Computed values

compound & space group & theory & formation energy from the elements [eV/atom] \\
\hline
MnCo$_2$Ir$_7$ & Pm, no. 6 & r2SCAN & -0.07 \\